Simulation summary

r2SCAN+rVV10 predicts that O6PbSi2 (P-31m, #162) has a crystal density of 6.88 g/cm3, an E_compound − E_competing phases of 34 meV per atom and an energy of cohesion of 5.66 eV/atom.